Computed values

Formula & Case & Functional & Remark & Result \\
\hline
Si(100) 2×1 with both atoms of every dimer bearing one Cl & etch step (*Si)GeCl3 + Cl(g) → *Si• + GeCl4(g) (Cl• breaking the last Ge-Si back bond, from the Ge side; once the site has reacted with 2 Cl2; Ge in place of the reacting Si atom), 1.18 nm² cell & transition-state theory on RPBE//r2SCAN+rVV10 & r2SCAN+rVV10 missed its lab check on barriers; a lower path may exist; includes the strain of a crowded layer; semilocal DFT tends to lower or remove radicals' barriers; without the halogen atom's spin-orbit coupling & log10 of the rate in s⁻¹ at which a free site reacts over the barrier with the gas at 1 Torr, 25 °C -1.6; log10 of the rate in s⁻¹ at which a free site reacts over the barrier with the gas at 1 Torr, 250 °C 0.9; log10 of the rate in s⁻¹ at which a free site reacts over the barrier with the gas at 1 Torr, 600 °C 2.3 \\
α-cristobalite SiO₂(101) surface with 4.9 single silanols/nm² & etch step (*O)2SiF2 + NH3(g) → (*O)SiF2(NH2) + *OH (NH3 breaking the Si-O back bond; once the site has reacted with 1 HF), 1.63 nm² cell & transition-state theory on r2SCAN+rVV10 & this method missed its lab check on barriers & log base 10 of the number of barrier crossings per second per open site from the gas at 250 °C and 1 Torr -4.9; log base 10 of the number of barrier crossings per second per open site from the gas at 600 °C and 1 Torr -2.1; log10 of the forward rate constant (s⁻¹) at 25 °C, starting from the adsorbed reactant -10.3; log10 of the forward rate constant (s⁻¹) at 250 °C, starting from the adsorbed reactant -0.8; log10 of the forward rate constant (s⁻¹) at 600 °C, starting from the adsorbed reactant 4.3 \\